First-principles data

## α-cristobalite SiO2(101) with 4.9 single silanols per nm², loss peak (mostly the O-H stretch of weakly hydrogen-bonded OH bonded to Si; the lower in wavenumber of 2 such) in the infrared difference spectrum (after less before, reacting groups only, field normal to the surface, 20 cm-1 line width) of the step O-HfCl3* + N2H4 → O-HfCl2(NHNH2)* + HCl (earlier: HfCl4 binds at O-H and loses Cl as HCl), 1.6 nm² cell
r2SCAN+rVV10 results
remark: such values missed their lab check in r2SCAN+rVV10; the product may have lower forms
harmonic wavenumber: 3634 1/cm

## otherwise H-terminated Si(001)-2×1, band of the symmetric Ge-H stretch of GeH3 bonded to Ge (one mode per cell) at the reacting site after the step GeH4(g) → GeH3* + H* (at the two atoms of one dimer (bare Si and bare Ge)), 2.4 nm² surface cell
rev-vdW-DF2 results
remark: the product may have lower forms
harmonic wavenumber: 2037 1/cm